Computed values

HSEsol gives HgSb4S8 (C2/c) a ΔHf of -0.26 eV atom⁻¹.
B3LYP gives B1 lithium chloride an ω_max(Γ) with LO-TO splitting of 380 cm-1 and a LO phonon frequency at Γ of 380 cm-1. In the lab, it shows a zone-centre LO phonon of 398 cm⁻¹ (derived from TO frequency and measured dielectric constants, Lyddane-Sachs-Teller relation).